Computed values

DFT-HSE06 run on 4H-SiC [P63mc], Mg on Si's site next to Mg on Si's site, in its lowest form at each charge (remark: the spin is unsure; not checked against measurements) finished: transition level above valence band (0/-1) = 0.69 eV, pressure coefficient of the transition level's height above the valence band (0/-1) = 1 meV/GPa, pressure coefficient of the transition level's depth below the conduction band (0/-1) = 1 meV/GPa
DFT-r2SCAN run on monoclinic hafnium oxide [P2₁/c], N_O-Nb_Hf complex, charge-state-specific ground-state geometry (remark: the pair may not be bound; its two charges lie on unlike sites or axes; not checked against measurements) finished: transition level above valence band (-1/-2) = 4.13 eV, pressure coefficient of the transition level's height above the valence band (-1/-2) = 34 meV/GPa, pressure coefficient of the transition level's depth below the conduction band (-1/-2) = -28 meV/GPa
DD-r2SCAN run on wurtzite aluminum nitride [P6₃mc], O_N-Ti_Al complex, charge-state-specific ground-state geometry (remark: not checked against measurements) finished: transition level above valence band (0/-1) = 5.87 eV, pressure coefficient of the transition level's height above the valence band (0/-1) = 12 meV/GPa, pressure coefficient of the transition level's depth below the conduction band (0/-1) = 32 meV/GPa